Computed values

CdZnTe2 [P3m1], -2.4% biaxial strain in the (0001) plane by HSE06 -> calculated Eg^dir 1.454 eV
Au2Nb3S6Te [P-62m] by PBEsol -> enthalpy of formation -0.9 eV per atom
GeInGa₃Te₇ [P3m1], on the lattice of GeBiGa3Te7 by LDA -> DOS within ~0.4 eV of EF 0.416 states/eV per atom
TiWCP [R3m], +2.4% biaxial strain in the (10-10) plane by PBEsol -> calculated energy gap 0.0 eV
ZnNi₂O₄ spinel, +3.6% biaxial strain in the (111) plane, other dimensions held by PBE -> mean nearest-neighbor separation 1.997 angstrom, shortest O–X distance (X in the first shell) 1.985 angstrom, longest O–neighbour distance in the first coordination sphere 2.062 angstrom
LiScTe₄ [P2₁/c], +0.75% shear strain between [010] and [001] by PBEsol -> mean nearest-neighbor separation 2.818 angstrom, shortest Li–X distance (X in the first shell) 2.870 angstrom, longest Li–neighbour distance in the first coordination sphere 2.947 angstrom
lutetium trifluoride [P3̄m1] by PBEsol (remark: doubtful) -> lattice parameter a 3.808 angstrom, c 4.204 angstrom, mean nearest-neighbor separation 2.174 angstrom, shortest Lu–X distance (X in the first shell) 2.102 angstrom, longest Lu–neighbour distance in the first coordination sphere 2.246 angstrom
W₂MoO₉ [Cmmm], +0.8% biaxial strain in the (100) plane by PBE (remark: doubtful: the gap is so narrow that the bands may be inverted) -> average electron effective mass 0.23 m_0